Calculated properties

At the HSE06 on r2SCAN geometries level, a hydroxyl's H at interstitial H (charge +1) in amorphous In-Zn oxide (In:Zn = 5:1) (remark: such values missed their lab check, which had only other elements; a learned potential made the glass; some sites include a lasting rearrangement of the glass) shows a size of the quadrupole coupling C_Q of ²H (mean over 28 sites) of 0.230 MHz, a size of the quadrupole coupling C_Q of ²H (lowest of 28 sites) of 0.138 MHz, a size of the quadrupole coupling C_Q of ²H (highest of 28 sites) of 0.309 MHz, a scatter (1σ) of the size of the quadrupole coupling C_Q of ²H (over 28 sites) of 0.048 MHz, a size of the quadrupole coupling C_Q of ²H (mean over the 6 sites where its O is bonded to 2 In and 1 Zn) of 0.240 MHz and a size of the quadrupole coupling C_Q of ²H (mean over the 17 sites where its O is bonded to 3 In) of 0.224 MHz. According to r2SCAN, a hydroxyl's H at an O vacancy holding two H (charge +2) in amorphous mixed oxide of indium, gallium and zinc in the atomic proportions 1:1:2 (remark: such values missed their lab check, which had only other elements; a learned potential made the glass; some sites include a lasting rearrangement of the glass) has a size of the quadrupole coupling C_Q of ²H (mean over 8 sites) of 0.258 MHz, a size of the quadrupole coupling C_Q of ²H (lowest of 8 sites) of 0.202 MHz, a size of the quadrupole coupling C_Q of ²H (highest of 8 sites) of 0.306 MHz and a scatter (1σ) of the size of the quadrupole coupling C_Q of ²H (over 8 sites) of 0.042 MHz. According to r2SCAN, an H on metal at interstitial H (charge -1) in amorphous mixed oxide of indium, gallium and zinc in the atomic proportions 3:2:1 (remark: such values missed their lab check, which had only other elements; a learned potential made the glass; some sites aren't minima in HSE06; some sites include a lasting rearrangement of the glass; most sites probably have a lower form) has a size of the quadrupole coupling C_Q of ²H (mean over the 4 sites where it's bonded to 1 In and 1 Ga) of 0.063 MHz and a size of the quadrupole coupling C_Q of ²H (mean over the 7 sites where it's bonded to 1 In and 1 Zn) of 0.062 MHz. According to LAK on r2SCAN geometries, a hydroxyl's H at interstitial H (charge +1) in amorphous mixed oxide of indium, gallium and zinc in the atomic proportions 1:1:4 (remark: such values missed their lab check, which had only other elements; a learned potential made the glass; most sites include a lasting rearrangement of the glass) has a size of the quadrupole coupling C_Q of ²H (mean over the 5 sites where its O is bonded to 3 Zn) of 0.237 MHz.